Calculated properties

[DFT-HSE06] orthorhombic Cd1 Sb2 Sr2 [Cmc21], (100)-oriented surface, 9.5 Å film: computed smallest direct gap = 1.047 eV